Computed values

| Formula | Space group | Case | Functional | Remark | Result |
|---|---|---|---|---|---|
| Co7NiCu4 | P3m1 | Pd substituting for Co (site 4 of 7), 14.3% Pd | r2SCAN+rVV10 | - | density of states within about 0.4 eV of the Fermi level 0.624 states/eV per atom; spin polarisation near the Fermi level -49.11 %; net spin moment of the cell 11.28 μB; largest spin moment on one atom 1.961 μB |
| rhombohedral Hf₂IrAl₃ | R3̄m, no. 166 | neutral Ir vacancy (V(Ir)), periodic cell with 24 atoms | OFR2 | - | density of states within about 0.4 eV of the Fermi level 0.692 states/eV per atom |
| monoclinic SnSi₇ | P2₁/m, no. 11 | Al dopant on a Sn site (Al(Sn)), 12.5% Al doping | GFN1-xTB (tight binding) | - | density of states within about 0.4 eV of the Fermi level 0.144 states/eV per atom |
| cubic IrPt₃ | Pm3̄m, no. 221 | neutral H in an interstitial position (Hᵢ), periodic cell with 32 atoms | HSE06 | - | density of states within about 0.4 eV of the Fermi level 0.987 states/eV per atom |
| cubic niobium monoxide | Pm3̄m, no. 221 | Pt dopant on a Nb site (Pt(Nb)), 1 out of 12 | PBEsol | - | density of states within about 0.4 eV of the Fermi level 0.428 states/eV per atom |
| tetragonal PrNi₂Ge₂ | I4/mmm, no. 139 | La dopant on a Pr site (La(Pr)), 1 out of 5 | PBEsol | doubtful | density of states within about 0.4 eV of the Fermi level 1.618 states/eV per atom |
| InCoF6 | R-3 | - | OFR2 | doubtful: the cells may differ in a second way, such as a distortion that only some of them made, so their differences needn't come from the stated change | density of states within about 0.4 eV of the Fermi level 0.379 states/eV per atom |
| MoIr2Co | Ama2 | - | HSE06 | - | density of states within about 0.4 eV of the Fermi level 0.591 states/eV per atom |
| tetragonal CrTaF₆ | P4/mmm, no. 123 | - | r2SCAN | - | density of states within about 0.4 eV of the Fermi level 0.359 states/eV per atom; spin polarisation near the Fermi level -21.34 %; largest spin moment on one atom 3.317 μB |
| monoclinic Ti₄Al₇Ge | C2, no. 5 | distant pair | HSE06 | - | density of states within about 0.4 eV of the Fermi level 0.377 states/eV per atom |
| cubic tantalum monoxide | Pm3̄m, no. 221 | Mo dopant on a Ta site (Mo(Ta)), 1 out of 12 | HSE06 | - | density of states within about 0.4 eV of the Fermi level 0.179 states/eV per atom; spin polarisation near the Fermi level -4.11 %; net spin moment of the cell 0.974 μB; largest spin moment on one atom 0.767 μB |
| monoclinic Ta₅W₂VC₈ | Cm, no. 8 | - | mBEEF | - | density of states within about 0.4 eV of the Fermi level 0.341 states/eV per atom |
| tetragonal LaHf₂Ir₂ | I4/mmm, no. 139 | Pt dopant on an Ir site (Pt(Ir)), 25% Pt doping | vdW-DF-cx | - | density of states within about 0.4 eV of the Fermi level 0.750 states/eV per atom |
| MgNi2H3 | Cmce | - | EV93 | - | density of states within about 0.4 eV of the Fermi level 0.291 states/eV per atom |
| tetragonal La₅InAl₄ | P4/mmm, no. 123 | - | HSE06 | - | density of states within about 0.4 eV of the Fermi level 0.319 states/eV per atom |
| Ni3N | P6322 | - | PBEsol | - | density of states within about 0.4 eV of the Fermi level 0.701 states/eV per atom |